Calculated properties

When SrIrGa₃ [I4mm, No. 107] is calculated with r2SCAN, the shortest Ir–Ga bond length is 2.44 angstrom and the shortest Sr–Ga bond length is 3.28 angstrom.
We ran r2SCAN on V₄Cr₃Rh [P4/mmm, No. 123] and found that its total magnetic moment per atom is 0.08 μB per atom.
When Sc₅Mg₂Ni₂Au [P4/mbm, No. 127] is calculated with r2SCAN, the real part of the dielectric function at 633 nm is -3.9 and the optical dielectric constant (imaginary part, 633 nm) is 13.
When Sr₂Pd₃Sn₄ [Fmmm, No. 69] is calculated with r2SCAN, the absorption cross section per particle volume (C_abs/V) for a small sphere immersed in water, 400 to 700 nm is 20 μm²/μm³ and the absorption cross section per particle volume (C_abs/V) for a small sphere immersed in water, 700 to 1350 nm is 5.7 μm²/μm³.
We ran r2SCAN on NpMn₂ [Fd-3m, No. 227] and found that its CIE L* is 84, its CIELAB a* is 5, its CIELAB b* is 9 and its C* is 10.
We ran HSE06 on AlV₄Se₈ [F-43m, No. 216] and found that its calculated band gap is 0.45 eV.
We ran r2SCAN on CaPd₄InSn₂ [R-3m, No. 166] and found that its principal EFG component Vzz at the Ca site is -0.63 ×10²¹ V/m², its EFG asymmetry (Ca) is 0.00, its absolute value of the nuclear quadrupole coupling constant of calcium is 0.623 MHz, its highest Ca NQR frequency is 0.134 MHz, its principal EFG component Vzz at the In site is -3.95 ×10²¹ V/m² and its EFG asymmetry (In) is 0.00.
We ran r2SCAN shifted to the HSE06 gap on LuMg₂MnH₈ [P-3m1, No. 164] and found that its calculated absorption onset energy minus bandgap is 0.61 eV, its absorption threshold for vertical transitions at α = 10 μm⁻¹ is 3.57 eV, its linear absorption coefficient (direct transitions, 589 nm) is 0.00 per μm and its maximum theoretical PV efficiency for a 0.5-micrometer-thick absorber (direct absorption only) is 3.1 %.
When K₂NaInBr₆ [P2₁/c, No. 14] is calculated with r2SCAN+rVV10 shifted to the HSE06 gap, the long-wavelength limit of the optical refractive index n∞ is 1.80, the ε∞ is 3.24, the refractive index at a wavelength of 589 nm is 1.85, the Δn(λ → ∞) is 0.002, the birefringence at 589 nm is 0.003 and the Vd is 24.
We ran r2SCAN+U on SrEuNiO2Br2 [I4mm] and found that its electron effective mass m* is 19.00 m0.
When MgIr₃Al₂ [Cmmm, No. 65] is calculated with r2SCAN, the average interband ε₂ between 800 and 2500 nm is 13.
When UMo₂O₈ [Pban, No. 50] is calculated with r2SCAN+U, the principal EFG component Vzz at the Mo site is 17.8 ×10²¹ V/m², the EFG asymmetry (Mo) is 0.17, the absolute value of the nuclear quadrupole coupling constant of molybdenum is 9.44 MHz and the highest Mo NQR frequency is 2.82 MHz.
When Ca2Ir2In [C2/c] is calculated with r2SCAN, the DOS(EF) is 0.58 per eV per atom.
When Lu3ScO6 [R-3] is calculated with r2SCAN, the electron effective mass m* is 0.50 m0.
When CsGdCdTe₃ [Cmcm, No. 63] is calculated with r2SCAN+rVV10, the mean local plus induced spin moment per Gd atom is 7 μB.
When Sc₂RuGaC [P4/mmm, No. 123] is calculated with r2SCAN, the principal EFG component Vzz at the Sc site is -7.88 ×10²¹ V/m², the EFG asymmetry (Sc) is 0.55, the absolute value of the nuclear quadrupole coupling constant of scandium is 41.9 MHz, the highest Sc NQR frequency is 8.70 MHz, the principal EFG component Vzz at the Ru site is -21.3 ×10²¹ V/m² and the EFG asymmetry (Ru) is 0.00.